Simulation summary

## ordered AlP<sub>0.25</sub>As<sub>0.75</sub> [Pmm2]
DFT-PBEsol results
a: 3.980 Å
b-axis lattice constant: 7.960 Å
unit-cell edge length c: 5.624 Å
ρ: 3.389 g cm⁻³
mean nearest-neighbor separation: 2.417 Å
d<sub>min</sub>(As–first shell): 2.450 Å

## BInN<sub>2</sub> [R32], external pressure of 8 GPa
rev-vdW-DF2 results
a: 5.077 Å
unit-cell edge length c: 18.52 Å
ρ: 5.554 g cm⁻³
mean nearest-neighbor separation: 1.615 Å
d<sub>min</sub>(N–first shell): 1.408 Å
longest N bond length in the first coordination shell: 1.531 Å

## Al<sub>2</sub>B<sub>2</sub>N<sub>3</sub>P [Pmm2]
PBE+D3(BJ) results
a: 2.987 Å
b-axis lattice constant: 6.643 Å
unit-cell edge length c: 5.236 Å
ρ: 2.375 g cm⁻³
mean nearest-neighbor separation: 1.678 Å

## Al<sub>2</sub>Ni [Immm]
DFT-PBE results
a: 3.159 Å
b-axis lattice constant: 3.210 Å
unit-cell edge length c: 7.997 Å
ρ: 4.614 g cm⁻³
mean nearest-neighbor separation: 2.550 Å
d<sub>min</sub>(Ni–first shell): 2.584 Å